First-principles data

rearranged form of bare monoclinic HfO2(001), then modified (added HCl: 0.9 per nm²), recoil ejection of HfCl from the surface, outward-normal kick to the whole HfCl group incl. shared ligands, 5 Hf-O and 1 Cl-Hf bonds to the surface, Hf 1.97 Å below the highest atom, 1.06 nm² cell, 0 K, one trajectory, 18.75 eV recoil, departing fragment = kicked atoms plus ligands that stayed on them, minus any that broke away / r2SCAN molecular dynamics / rise of the leaving fragment at t = 112.3 fs: 3.52 Å / rise of the leaving fragment at t = 137.8 fs: 4.01 Å / rise of the leaving fragment at t = 166.3 fs: 4.50 Å / rise of the leaving fragment at t = 200.8 fs: 5.02 Å / rise of the leaving fragment at t = 239.8 fs: 5.50 Å